crystal & symmetry & case & theory & remark & result \\
\hline
vacancy-ordered double perovskite Br$_6$Cs$_2$Pt & - & - & HSEsol & - & atomic volume 33.6 Å^3/atom \\
Cr$_2$F$_6$V & C2 & - & PBE+U & - & maximum local magnetic moment 3.12 Bohr magnetons; μ$_{0M}$ 0.48 T; energy advantage of parallel spin alignment over the best alternative arrangement -20 meV per magnetic atom \\
CdCl$_4$Cr & I4$_1$md & - & DFT-PBE & - & crystal density 3.31 g/cc; E$_{compound}$ − E$_{competing}$ phases 65 meV/atom; cohesive energy (E$_{coh}$) 2.80 eV/atom \\
BiTe$_2$Tl & P6$_3$/mmc & - & r2SCAN+rVV10 & - & net magnetization 0.00 μ_B/atom \\
Na3SbS4 & I-42m & - & DFT-r2SCAN & - & crystal density 2.30 g/cc; E$_{compound}$ − E$_{competing}$ phases 31 meV/atom \\
LaPtAg & Pnma & - & DFT-r2SCAN & - & atomic volume 22.7 Å^3/atom \\
CoGeH$_2$Lu & P$\bar{6}$m2 & - & r2SCAN+rVV10 & - & atomic volume 11.0 Å^3/atom \\
CrFO$_2$V & Cc & - & r2SCAN+rVV10 & - & formation enthalpy -2.46 eV/atom \\
CsI$_3$Y & P6$_3$/mmc & - & r2SCAN+rVV10 & - & formation enthalpy -1.55 eV/atom \\
O$_5$PaU & Pmma & metal: Li & r2SCAN+rVV10 & - & cathodic limit vs. Li 3.34 V; Li capacity of the first reduction step 17 mAh/g \\
Ir$_7$Sb$_6$Yb$_4$ & Im$\bar{3}$m & - & DFT-PBE & - & atomic volume 19.9 Å^3/atom \\
BeMnF4 & Cmm2 & - & r2SCAN+U+rVV10 & - & net magnetization 0.00 μ_B/atom \\
BrCsF$_2$Tl$_2$ & P$\bar{3}$m1 & - & r2SCAN+rVV10 & - & formation enthalpy -1.88 eV/atom \\
CsK$_2$P & P6$_3$mc & - & DFT-r2SCAN & - & crystal density 2.60 g/cc; E$_{compound}$ − E$_{competing}$ phases 20 meV/atom; cohesive energy (E$_{coh}$) 1.76 eV/atom \\
CoO$_6$Pa$_2$ & C2/m & - & r2SCAN+U & - & atomic volume 12.4 Å^3/atom \\
H$_4$K$_2$Ni & I4/mmm & - & DFT-HSE06 & - & computed bandgap 3.08 eV \\
CoPV & Pnma & non-spin-polarized & DFT-r2SCAN & - & bulk modulus B 253 GPa \\
Cd$_3$GaSb$_3$ & Pnma & - & r2SCAN+rVV10 & - & atomic volume 30.1 Å^3/atom \\
ClIZr & P2$_1$/m & - & r2SCAN+rVV10 & - & computed bandgap 0.11 eV \\
CaO$_{12}$Pd$_3$Ti$_4$ & Im$\bar{3}$ & - & DFT-r2SCAN & - & formation enthalpy -2.46 eV/atom \\
NaO$_4$ & C2/m & - & DFT-r2SCAN & - & crystal density 2.24 g/cc; E$_{compound}$ − E$_{competing}$ phases -13 meV/atom; cohesive energy (E$_{coh}$) 3.03 eV/atom \\
CFe$_2$O$_5$ & Cmm2 & - & DFT-PBE & - & formation enthalpy -1.26 eV/atom \\
SmTaON2 & Pnma & - & DFT-PBE & 4f moments left out & net magnetization 0.00 μ_B/atom \\
F$_{11}$Fe$_2$Rb$_7$ & C2/m & - & r2SCAN+U & - & net magnetization 0.00 μ_B/atom \\